Calculations on BaSiP2 (C2/c) (gap: HSE06, wavelength: 589, thickness: 500) with an independent-particle absorption spectrum (r2SCAN, shifted to HSE06's gap) yield a calculated offset of the absorption edge above Eg of 0.76 eV, a refractive index at a wavelength of 589 nm of 3.19 and a 589 nm birefringence of 0.035.

Calculations on CsNdCuTe3 (Cmcm) with r2SCAN yield a shear modulus μ of 8 GPa and an elastic modulus (E) of 20 GPa.